{"formula": "polar o-HfO2 co-doped on the cation sublattice with Ba (3.12%) and W (3.12%)", "case": "mechanically free, single Hf30BaWO64 SQS, monodomain, long axis as 1, polarization as 3, sign of P taken from the fluorite reference", "xc": "r2SCAN+rVV10", "remark": "not checked against measurements", "piezoelectric constant d33 [pm/V]": -2.7, "piezoelectric constant d31 [pm/V]": -5.6, "piezoelectric constant d32 [pm/V]": -1.1, "piezoelectric constant d15 [pm/V]": -3.3, "piezoelectric constant d24 [pm/V]": 7.7, "piezoelectric constant d33,f of a clamped film (along c) [pm/V]": -4.60}
{"formula": "reaction Co(acac)2* → Co(CH3C(O)CHC(CH2)O)(acac)* + H* on Si-terminated CoSi2(111) precovered with 6.1 Co per nm²", "case": "1.49 nm² cell, acac: acetylacetonate", "xc": "harmonic transition-state theory on RPBE//rev-vdW-DF2", "remark": "may be too fast, as any rise to the separated fragments isn't counted", "log10 of the forward rate constant in s⁻¹ (200 °C)": 4.4, "log10 of the forward rate constant in s⁻¹ (300 °C)": 5.7, "log10 of the forward rate constant in s⁻¹ (400 °C)": 6.6, "log10 of the reaction probability per collision from the gas (300 °C)": -12.1}
{"formula": "reaction NiH(tmeda)Cl* → Ni(tmeda)Cl* + H* on Al-terminated NiAl(100)", "case": "tmeda: tetramethylethylenediamine", "xc": "harmonic transition-state theory on RPBE//rev-vdW-DF2", "log10 of the forward rate constant in s⁻¹ (200 °C)": 8.6, "log10 of the forward rate constant in s⁻¹ (300 °C)": 9.5, "log10 of the forward rate constant in s⁻¹ (400 °C)": 10.1, "log10 of the backward rate constant in s⁻¹ (300 °C, per site at unit coverages)": 9.5}
{"formula": "polar o-HfO2 co-doped on the cation sublattice with Y (12.5%) and W (6.25%)", "case": "zero pressure, one Hf26Y4W2O64 SQS", "xc": "r2SCAN+rVV10", "mean Born effective charge of Y [e]": 4.04, "mean Born effective charge of Hf [e]": 5.22, "mean Born effective charge of W [e]": 6.54, "mean Born effective charge of O [e]": -2.58}
{"formula": "a single Zr adatom at an A step (with a square microfacet) of Pt(111)", "xc": "PBEsol", "remark": "the same calculation in r2SCAN+rVV10 missed its lab check on metal adatoms; one such structure, met by chance", "adsorption energy from the free atom, once it has entered or rearranged the surface [eV]": -10.086}
{"formula": "germanium (100) surface in the 2×1 reconstruction with one fluorine atom at each end of every dimer", "case": "etch step (*Ge)2(*GeF)GeF + Br2(g) → (*Ge)2GeBrF + *GeBrF (Br2 breaking the Ge-Ge dimer bond), supercell cross-section 1.28 nm²", "xc": "r2SCAN+rVV10", "remark": "this method missed its lab check on barriers; a lower path may exist; a state is metallic, and so sensitive to the k-mesh; its electronic state is in doubt", "activation barrier (from the adsorbed state) [eV]": 0.63, "transition-state energy (relative to the separated reactants) [eV]": 0.32, "reverse barrier [eV]": 3.25, "overall barrier (largest rise from any state to a later one) [eV]": 0.63}
{"formula": "monoclinic zirconium(IV) oxide", "sg": "P21/c", "case": "Si replacing Zr adjacent to Ca replacing Zr (Si_Zr–Ca_Zr), charge -1, spin 1/2, about C1 symmetry, nucleus: O with 3 Zr at 2.03 to 2.14 Å, 2.73 Å from the atom with the most spin", "xc": "r2SCAN on HSE06 geometries", "remark": "this charge is never the stable one; in a test radical the isotropic part was over 25% off the all-electron value", "isotropic ¹⁷O hyperfine coupling a [MHz]": -8.00, "axial ¹⁷O hyperfine coupling b (A∥ = a + 2b) [MHz]": -6.05}
{"formula": "clean α-Al2O3(0001) surface", "case": "band of the Hf-O stretch of O bonded to Al and Hf (mixed with the antisymmetric Al-O stretch of O bonded to three Al and Hf; Al-O stretch of O bonded to three Al and Hf; one mode per cell) at the reacting site after the step HfCl3* → HfCl2* + Cl* (earlier: HfCl4 dissociates at its bond to Cl), supercell cross-section 1.4 nm²", "xc": "PBEsol", "remark": "not checked against measurements; other bonds also changed, which the equation doesn't show; the product may have lower forms; less sure, as it couples to atoms that were held; rough, from few k-points", "infrared intensity (per cell, summed over both in-plane directions) [km/mol]": 360}